DFT results

RhGaSb in F-43m, neutral Sb vacancy, 24-atom cell, from the pure elements by PET-OMAD-S (machine-learned potential) → defect formation energy 2.08 eV
AgC<sub>2</sub>O<sub>2</sub> in No. 14, P replacing C (PC) (site 2 of 2), 6.25% P by HSE06 hybrid DFT (remark: doubtful) → calculated maximum gap around the Fermi energy 1.514 eV